Computed values

According to r2SCAN+rVV10, the band of the bend of NH bonded to two Si (the lower in wavenumber of 2 such; one mode per cell) at the reacting site before the step N-H* + SiMe3Cl → N-SiMe2Cl* + CH4 on β-Si3N4(0001) with 6.0 NH2 and 6.0 NH per nm² (1.5 nm² cell) (remark: not checked against measurements; less sure, as it couples to atoms that were held) has an IR intensity per cell with the field normal to the surface of 0.1 km/mol. According to binary-encounter-Bethe (BEB) theory on Hartree-Fock orbitals with an ωB97M-V threshold, gaseous Ni(EtCp)(OH) (name: (ethylcyclopentadienyl)(hydroxo)nickel) (remark: not checked against measurements; its ionization threshold is unsure; Hartree-Fock's electronic state may differ from DFT's) has a maximum total electron-impact ionization cross section of 19.2 Å² and an electron energy E_max at peak ionization cross section of 83 eV. According to LAK on r2SCAN geometries, a Zn atom (bonded to 3 O and 1 H; to 3 O without the defect; 1.70 Å from the defect) at interstitial H (charge -1; as H on metal; nearest metals Zn at 1.6 Å, Zn at 1.7 Å, Zn at 2.7 Å, Zn at 2.8 Å and In at 2.8 Å) in amorphous In-Zn oxide (In:Zn = 1:5) (remark: such values missed their lab check; a learned potential made the glass; usually not the lowest form at this charge; the sign means little, as η is near 1) has a C_Q(⁶⁷Zn) of -18.2 MHz. At the r2SCAN level, interstitial F in zinc-blende GeSi in F-43m shows a closest fluorine–silicon distance, charge state +1 of 1.71 Å. According to transition-state theory on ωB97M-V//r2SCAN+rVV10, the reaction O-H* + Ru(tmm)(CO)3 → O-Ru(CO)3(tmm·H)* (Ru(tmm)(CO)3 = tricarbonyl(trimethylenemethane)ruthenium) at a full inhibitor layer of acetic acid (bound by AcOH + OH* → C2H3O2* + H2O; 0.7 per nm²) on methylated a-SiO₂ (SiOCH model) with 2.8 Si-CH₃ and 1.4 OH per nm² (1.45 nm² cell, gas at 10 Pa) (remark: not checked against measurements; one patch of a glass that a learned potential made; the product can fall back, so it assumes a further step that takes 1 s; the slab may have a lower form; with estimated vibrations) has a log10(r_net / s⁻¹) per site at 150 °C, competing reactions neglected of -27.1, a log10(r_net / s⁻¹) per site at 250 °C, competing reactions neglected of -24.2 and a log10(r_net / s⁻¹) per site at 350 °C, competing reactions neglected of -22.5. According to r2SCAN+rVV10//rev-vdW-DF2, Ru(0001): cyclo[CH₂CH₂CH₂CH₂CH₂CH]* → cyclo[CH₂CH₂CH₂CH₂CHCH]* + H* (remark: the same calculation in rev-vdW-DF2 missed its lab check) has an Ea from the adsorbed reactant of 0.27 eV. According to RPBE + defect scattering theory, In on Cu's site in Cu in Fm-3m has a dρ_0/dc (c → 0) of 0.837 μΩ cm per at.%. At the harmonic transition-state theory on optB88-vdW//rev-vdW-DF2 level, scission of surface-bound IrH(PF₃)₄ into surface-bound IrH(PF₃)₃ and PF₃ on Ir(111) (remark: the same calculation in rev-vdW-DF2 missed its lab check on barriers; no saddle, as the path falls straight to the products; further bonds break past the saddle) shows a base-10 logarithm of the forward reaction rate constant in s⁻¹ at 200 °C of 9.9, a base-10 logarithm of the forward reaction rate constant in s⁻¹ at 300 °C of 10.2, a base-10 logarithm of the forward reaction rate constant in s⁻¹ at 400 °C of 10.4, a log10 kb (s⁻¹ per site, unit coverages) at 300 °C of -16.7 and a log10 of the reactive sticking coefficient at 300 °C of -0.4. According to r2SCAN+rVV10, a freestanding (011)-oriented ZrO₂ thin film 8 cation layers thick, cut from the ferroelectric orthorhombic Pca2_1 phase (polar axis c, with 1 NH3 taken up on each face per 38 Å² cell) (remark: not checked against measurements; it may have no barrier to the lower form; only metastable) has a layer-averaged bond length for cation layer 7 (layer 1 at the positive polar face) of 2.138 Å and a layer-averaged bond length for cation layer 8 (layer 1 at the positive polar face) of 2.116 Å. At the r2SCAN+rVV10 level, a freestanding (001)-oriented Hf₀.₅Zr₀.₅O₂ thin film 6 cation layers thick, cut from the ferroelectric orthorhombic Pca2_1 phase (polar axis c, Hf and Zr in alternate planes, with 2 × (O replaced by NH) on each face per 26 Å² cell, faces named by its polarization as cut) (remark: not checked against measurements) shows a parent bulk phase energy with the monoclinic (P21/c) bulk set to zero of 39.3 meV per cation. At the B2GP-PLYP-D3(BJ)//ωB97X-D3(BJ) level, the gas-phase ion-pair formation e⁻ + CH2FCH2F → CH2FCHF⁺ + H⁻ + e⁻ (parent molecule: 1,2-difluoroethane) (remark: not checked against measurements) shows a thermochemical threshold at 0 K of 12.12 eV. According to BEEF-vdW on rescaled rev-vdW-DF2 geometries, B in place of one Ti atom 4.2 Å below the TiN(100) surface (B relaxes off the site) (remark: the same calculation in rev-vdW-DF2 missed its lab check on pure metals; run without spin, though it may be magnetic) has an E_subst for B replacing Ti, with μ(B) = E(BH₃, gas) − (3/2)E(H₂, gas) and μ(Ti) = E(solid Ti) per atom of 2.98 eV. At the rev-vdW-DF2 level, Mo(C₆H₆)(ads) on O-precovered Mo(110) with an O areal density of 8.0 × 10^14 cm⁻² (1.12 nm² cell) (remark: this method missed its lab check on clean surfaces) shows a formation energy, ΔE_form, using solid Mo, CH₄ gas and H₂ gas as references of 5.79 eV. According to PBEsol on r2SCAN+rVV10 geometries, a freestanding polar orthorhombic (Pmn2_1) HfO₂ (011) slab with 4 cation layers (indexed on a 3.4 × 5.1 × 3.8 Å cell, bare, faces named by its polarization as cut) (remark: not checked against measurements) has a parent bulk phase energy with the monoclinic (P21/c) bulk set to zero of 115.1 meV per cation. According to HSE06 on r2SCAN+rVV10 geometries, La-substituted polar orthorhombic Hf₀.₅Zr₀.₅O₂ with La on 6.25% of cation sites and 1.56% of the O sites vacant to compensate it (stress-free, one quasi-random Hf15Zr15La2O63 cell, uniform polarization reversal with oxygen crossing the cation planes, through Pbcm) (remark: not checked against measurements) has a polarisation switching barrier of 164.3 meV per formula unit. At the harmonic transition-state theory on r2SCAN+rVV10//rev-vdW-DF2 level, the reaction CH3CH* → CH2CH* + H* on Co/Si-terminated CoSi2(110) (remark: the same calculation in rev-vdW-DF2 missed its lab check on barriers) shows a base-10 logarithm of the forward reaction rate constant in s⁻¹ at 200 °C of 9.0, a base-10 logarithm of the forward reaction rate constant in s⁻¹ at 300 °C of 9.6, a base-10 logarithm of the forward reaction rate constant in s⁻¹ at 400 °C of 10.0 and a log10 kb (s⁻¹ per site, unit coverages) at 300 °C of 10.4.